Simulation summary

Compound; Symmetry; Functional; DOS within ~0.4 eV of EF [states/eV per atom]; Spin polarization near the Fermi level [%]; Maximum local spin moment [μ_B]
Ba2LaRu3O9; P-3m1; LDA; 0.738; -3.82; 0.360